La2MgCSb in P4/mmm
functional: r2SCAN
plasma energy: 3.51 eV
root-mean-square Fermi velocity: 5.68 ×10⁵ m/s
product of resistivity and mean free path: 23.2 ×10⁻¹⁶ Ω m²
minimum plasma frequency: 3.11 eV
ħω_p (max): 4.18 eV
product of resistivity and electron mean free path along the most favourable axis: 17.5 ×10⁻¹⁶ Ω m²

Ca2Pt4Si3As in P-4m2
functional: r2SCAN
calculated band gap: 0.0 eV